{"compound": "p(2×2) asymmetric-dimer reconstruction of clean Ge(100)", "system": "surface Ge atom (bonded to 3 Ge; level with the surface's top heavy atom; one of 4 alike)", "method": "r2SCAN ΔSCF on r2SCAN+rVV10 geometries", "remark": "a 3p hole stands in for the 3d one", "Ge 3d5/2 ionization potential (IP, relative to vacuum, aligned to one experimental line) [eV]": 33.29, "EB(Ge 3d5/2) − EB(substrate Ge 3d5/2) [eV]": -0.51, "ΔBE_initial(Ge 3d5/2) vs. substrate peak [eV]": -0.52, "Ge 3d5/2 core-level shift from the substrate line (final-state part only) [eV]": 0.01}